DFT results

Q: What does PBEsol give for SrNiRuGe2 (I-4m2)?
A: The volume is 18.0 Å³/atom.

Q: What does SCAN give for cubic KBaAs (F-43m, #216)?
A: The volume is 39.6 Å³/atom.

Q: What does PBEsol give for tetragonal Pd2Au2Sn (I4/mmm, #139)?
A: The volume is 16.7 Å³/atom.

Task: estimate the PBEsol result for rhombohedral ScBiSbInO6 (R3, #146) (under 2 GPa).
Answer: volume 13.7 Å³/atom